Computed values

| Compound | Case | Method | Remark | Result |
|---|---|---|---|---|
| reaction Ni(cyclo[C(CHCH3)CHCHCHCH])(EtCp)* → Ni(EtCp)* + cyclo[C(CHCH3)CHCHCHCH]* on Ni/Si-terminated NiSi(111) | - | rev-vdW-DF2 | this method puts whole depositions too far uphill | reaction energy for separately adsorbed reactants and products -1.09 eV |
| Al(CH$_3$)$_2$Br(ads) → Al(CH$_3$)Br(ads) + CH$_3$(ads) on Mo(111) | - | r2SCAN+rVV10//rev-vdW-DF2 | this method puts whole depositions too far uphill | reaction energy for separately adsorbed reactants and products 0.04 eV |
| dissociation of adsorbed AlBr into adsorbed Al and Br on the Al-terminated Al$_3$Ta(110) surface | - | rev-vdW-DF2 | this method puts whole depositions too far uphill; the surface itself rearranges | reaction energy for separately adsorbed reactants and products -0.30 eV |
| splitting of chemisorbed SiClF$_2$ into adsorbed SiF$_2$ and a chlorine adatom on Si-terminated CoSi$_2$(111) | - | optB88-vdW//rev-vdW-DF2 | not checked against measurements | reaction energy for separately adsorbed reactants and products 0.32 eV |
| bond-breaking step that turns adsorbed TiNI$_2$ into adsorbed TiNI plus iodine adatom on N/Ti-terminated TiN(100) | - | optB88-vdW//rev-vdW-DF2 | this method puts whole depositions too far uphill | reaction energy for separately adsorbed reactants and products 0.97 eV |
| CH$_3$CHC* → CH$_2$CHC* + H* on Ir(111) | - | rev-vdW-DF2 | not checked against measurements | reaction energy for separately adsorbed reactants and products 0.05 eV |
| the reaction MoO2Cl2* → MoO2Cl* + Cl* on Si-terminated tetragonal MoSi2(112) precovered with 12.1 O per nm² | 1.24 nm² cell | r2SCAN+rVV10//rev-vdW-DF2 | this method puts whole depositions too far uphill; the surface itself rearranges; an adsorbed state may be short-lived; it may split as it lands; the layer rearranges into a higher form than its reference, and a lower one may exist; the layer has a lower arrangement that the search missed; may include a further rebuilding of the surface | reaction energy for separately adsorbed reactants and products -0.08 eV |
| non-crystalline Si$_3$N$_4$ with 4.3 surface NH$_2$ and 4.3 surface NH per square nanometer | reaction [C2H4S2]H* + HfCl4 → [C2H4S2]HfCl3* + HCl at a full inhibitor layer of 1,2-ethanedithiol (bound by ethanedithiol + NH2* → C2H5S2* + NH3; 3.4 per nm²), less one molecule per cell,, 1.16 nm² surface unit cell | optB88-vdW//r2SCAN+rVV10 | not checked against measurements; its edge-sharing tetrahedra may be unusually reactive; one patch of a glass that a learned potential made; the reference layer relaxed to a lower form; the slab has a lower form | final-state energy with products adsorbed, relative to reactants at infinite separation -0.22 eV; ΔE, separated reactants → separated products 0.34 eV |
| decomposition of the HI adsorbate to H and I adatoms on aluminum-terminated Al$_3$Ti(110) | - | rev-vdW-DF2 | not checked against measurements | reaction energy for separately adsorbed reactants and products -1.43 eV |
| the reaction Pt(CH3)* → Pt(CH2)* + H* on Si-terminated PtSi(011) (axes b < a < c) | - | RPBE//rev-vdW-DF2 | this method puts whole depositions too far uphill | reaction energy for separately adsorbed reactants and products 0.41 eV |
| amorphous HfO$_2$ film surface with an areal OH density of 6.7/nm² | reaction PH3 → PH2* + H* (with the H going to the surface's O), 1.19 nm² surface unit cell | r2SCAN+rVV10 | not checked against measurements; one patch of a glass that a learned potential made; other bonds change too | annealed-surface reaction energy, separated reactants to adsorbed products -0.02 eV |
| reaction AlI* → Al* + I* on Al/Ni-terminated NiAl(110) precovered with 3.2 I per nm² | 0.94 nm² surface supercell | rev-vdW-DF2 | this method puts whole depositions too far uphill | reaction energy for separately adsorbed reactants and products 0.56 eV |